Computed values

Task: estimate the DFT (r2SCAN) result for the recoil ejection of Cl from the surface of HCl-modified Si(100) (6.8 HCl nm⁻² added to the bare p(2×2) buckled-dimer surface) (topmost Cl, bonded to 1 surface Si atom, initial velocity along the outward normal, 1.18 nm² supercell, T = 0 K) (remark: Bader's method divides the host's own bonds unreliably).
Answer: mean Bader charge of the Si bonded to it (before the kick) 1.89 e